The reaction Si2H6(g) → SiH3* + SiH3* (dissociative adsorption) at two top atoms that face each other across a trough (bare Si and bare Si) on otherwise H-terminated Si(110) (periodic surface cell, 1.25 nm²) was studied in r2SCAN+rVV10, where its Si-Si distance at the transition state (a bond that the reaction forms, shorter of two) equals 2.75 Å, its Si-Si distance at the transition state (a bond that the reaction forms, longer of two) equals 2.96 Å, its R(Si-Si) in the transition-state geometry, bond broken equals 2.44 Å and its minimum possible magnitude of the imaginary frequency at the saddle point equals 271 1/cm.
Within r2SCAN+rVV10, the reaction SiH2Cl2(g) + H* → SiH2Cl* + HCl(g) (exchange with a surface group; the two bonds swap partners) at a surface Si atom on H-covered 3C-SiC(001)(2×1) (periodic surface cell, 1.52 nm²) is found to have a R(Si-Si) in the transition-state geometry, new bond of 2.78 Å, a TS distance between the Cl and H atoms that become bonded of 1.82 Å, a TS bond length of the Si–Cl bond that is cleaved of 2.88 Å, a TS bond length of the Si–H bond that is cleaved of 1.79 Å and a minimum possible magnitude of the imaginary frequency at the saddle point of 734 1/cm.